Calculated properties

| compound | symmetry | theory | compression modulus [GPa] |
|---|---|---|---|
| Sc2Zr2SeS5 | Pm | SevenNet-0 (machine-learned potential) | 34 |